TaNb2W3 (space group P2/m, #10) by DFT-r2SCAN -> lattice constant a 2.802 Å, lattice constant b 4.551 Å, lattice constant c 7.885 Å, density 15.16 g/cm³, mean distance to the nearest neighbour 2.784 Å, mean distance from W to its 8 nearest neighbours 2.792 Å
Ca3Al2GaSi2TaO14 (space group C2, #5) by SevenNet-0 (machine-learned potential) -> shear modulus (Hill average) 36.66 GPa, Young's modulus (Hill average) 97.82 GPa, highest zone-centre vibration of the computed cell 963.6 cm⁻¹, energy of mixing from Ca3Ga3Si2TaO14 and Ca3Al3Si2TaO14 in the P321 structure 0.100 meV/atom, Poisson's ratio (Hill average) 0.334, longitudinal speed of sound in a polycrystal 6.007 km/s
NaAgIn2S2Te2 (space group C2, #5) by DFT (LDA) -> calculated band gap 0.69 eV
Sc9Hf2Zr (space group Immm, #71) by optB86b-vdW -> density of states within about 0.4 eV of the Fermi level 1.591 states/eV per atom
Rb3ClBr2 (space group P-3m1), at 0.5 GPa by DFT (LDA) -> static permittivity 4.7
Ti2TaPd (space group P4/mmm, #123) by MACE-MPA-0 (machine-learned potential) -> bulk modulus 157 GPa
LaSO (space group Cmce, #64) by DFT-r2SCAN -> calculated smallest direct gap 2.359 eV
CaSF (space group C2/m, #12) by SOGGA -> bulk modulus 66 GPa